Simulation summary

Q: What does r2SCAN meta-GGA give for ordered CdSe0.5Te0.5 (#31) (under +4.5% shear between [001] and [100])?
A: The mean nearest-neighbor separation is 2.702 angstrom, the d_min(Te–first shell) is 2.809 angstrom and the maximum distance from Te to its first-shell neighbors is 2.834 angstrom.

Task: estimate the HSE06@PBE result for rock-salt CsF (#225) (1 GPa).
Answer: computed minimum direct band gap 7.675 eV

Q: What does CHGNet 0.3.0 (machine-learned potential) give for Ni2InSb (#31) ([001] axis strained uniaxially by -4.5%)?
A: The mean atomic volume is 16.8 Å3/atom.

Q: What does GLLB-SC give for BaCaHf2O6 (#123) (5 GPa)?
A: The electron effective mass m* is 0.57 mₑ.